First-principles data

When CaSc2ZrO6 (calcium scandium zirconium oxide) [R3] is calculated with r2SCAN (remark: signs depend on the cell's orientation), the second-harmonic coefficient (d11) is 2.24 pm/V, the second-harmonic coefficient (d33) is -2.06 pm/V, the second-harmonic coefficient (d31) is 1.00 pm/V and the second-harmonic coefficient (d22) is 0.64 pm/V. We ran r2SCAN on Nb2FeNiSn2 [I-42d] (remark: signs depend on the cell's orientation) and found that its second-harmonic coefficient (d14) is -197 pm/V. When HgBeS2 (mercury beryllium sulfide) [I-42d] is calculated with r2SCAN (remark: signs depend on the cell's orientation), the second-harmonic coefficient (d14) is 27.0 pm/V. When Sr2Zn2O2SeS [P3m1] is calculated with r2SCAN (remark: signs depend on the cell's orientation), the second-harmonic coefficient (d33) is 4.46 pm/V, the second-harmonic coefficient (d22) is 0.74 pm/V and the second-harmonic coefficient (d31) is 0.62 pm/V. When defect chalcopyrite HgAl2Se4 is calculated with r2SCAN (remark: signs depend on the cell's orientation), the second-harmonic coefficient (d14) is 30.7 pm/V and the second-harmonic coefficient (d31) is -7.66 pm/V. We ran r2SCAN on Ga4AsP3 [P-43m] (remark: signs depend on the cell's orientation) and found that its second-harmonic coefficient (d14) is -51.9 pm/V. We ran r2SCAN on Cu(C4H4N2)(SCN) [P21] (remark: signs depend on the cell's orientation) and found that its second-harmonic coefficient (d22) is -21.7 pm/V, its second-harmonic coefficient (d23) is 14.5 pm/V, its second-harmonic coefficient (d16) is 2.25 pm/V and its second-harmonic coefficient (d14) is 0.68 pm/V. When Ag2TeSe2S [Cc] is calculated with r2SCAN (remark: signs depend on the cell's orientation), the second-harmonic coefficient (d13) is -286 pm/V, the second-harmonic coefficient (d33) is 182 pm/V, the second-harmonic coefficient (d31) is 98.6 pm/V, the second-harmonic coefficient (d32) is 46.7 pm/V, the second-harmonic coefficient (d11) is 32.5 pm/V and the second-harmonic coefficient (d12) is -5.74 pm/V. We ran r2SCAN on chalcopyrite BeSnP2 (remark: signs depend on the cell's orientation) and found that its second-harmonic coefficient (d14) is 29.8 pm/V. We ran r2SCAN on ZnIn2Te4 [I-4] (remark: signs depend on the cell's orientation) and found that its second-harmonic coefficient (d14) is -93.8 pm/V and its second-harmonic coefficient (d31) is -3.84 pm/V. When Zr2RuPtSb2 (zirconium ruthenium platinum antimonide) [I-42d] is calculated with r2SCAN (remark: signs depend on the cell's orientation), the second-harmonic coefficient (d14) is 50.2 pm/V. We ran r2SCAN on Ga2GeSe [I-42d] (remark: signs depend on the cell's orientation) and found that its second-harmonic coefficient (d14) is -169 pm/V. We ran r2SCAN on SrHgGeSe4 [Ama2] (remark: signs depend on the cell's orientation) and found that its second-harmonic coefficient (d32) is -28.2 pm/V, its second-harmonic coefficient (d31) is 15.7 pm/V and its second-harmonic coefficient (d33) is 14.1 pm/V. When SnTeO4 [Pnc2] is calculated with r2SCAN (remark: signs depend on the cell's orientation), the second-harmonic coefficient (d33) is 5.86 pm/V, the second-harmonic coefficient (d32) is -5.51 pm/V and the second-harmonic coefficient (d31) is 1.56 pm/V. We ran r2SCAN on CaIn2ZrO6 (calcium indium zirconium oxide) [R3] (remark: signs depend on the cell's orientation) and found that its second-harmonic coefficient (d11) is 1.95 pm/V, its second-harmonic coefficient (d22) is 1.10 pm/V, its second-harmonic coefficient (d33) is -0.27 pm/V and its second-harmonic coefficient (d31) is 0.18 pm/V. We ran r2SCAN on Ba2MoO5 (barium molybdenum oxide) [P1] (remark: signs depend on the cell's orientation) and found that its second-harmonic coefficient (d12) is -0.04 pm/V, its second-harmonic coefficient (d32) is 0.02 pm/V, its second-harmonic coefficient (d31) is 0.01 pm/V and its second-harmonic coefficient (d16) is 0.01 pm/V.